PBEsol at r2SCAN's lattice predicts that the vacancy–Cl complex (V_C–Cl_C) in 4H-SiC (space group P63mc) (4H polytype, charge +2, C1 symmetry, atom: the defect's Cl, with 4 Si as neighbours) has a single-atom (Einstein) wavenumber (stiffest axis, with all other atoms held) of 295 cm-1.